DFT results

amorphous SiO2 with 4.1 OH per nm², reaction O-[C3H9Si]* + TaCl5 → O-TaCl4* + [C3H9Si]Cl at a full inhibitor layer of (dimethylamino)trimethylsilane (bound by SiMe3(NMe2) + H* → SiC3H9* + C2H7N; 2.8 per nm²), 1.45 nm² cell, gas at 10 Pa by transition-state theory on rev-vdW-DF2//r2SCAN+rVV10 (remark: not checked against measurements; an unconfirmed saddle; one patch of a glass that a learned potential made; the slab has a lower form; with estimated vibrations) → Arrhenius activation energy E_a with the adsorbed state as initial state, T = 400 °C 1.66 eV, log10 of the surface reaction rate constant relative to the adsorbed state, k in s⁻¹, T = 400 °C 2.0, log10(k_−1/s⁻¹) for the reverse step at 400 °C 4.4, log10 of the reactive sticking probability at 400 °C -12.2